Computed values

formula; space group; theory; average Ti-site bond length (4 nearest neighbors) [angstrom]
C5Si4Ti; Cm; DFT (PBEsol); 2.232